First-principles data

| Crystal | Space group | Case | Method | Maximum local spin moment [μ_B] |
|---|---|---|---|---|
| Li2 Ni1 O3 | C2/m | (010)-oriented surface, 12.6 Å film | DFT (PBEsol) | 0.940 |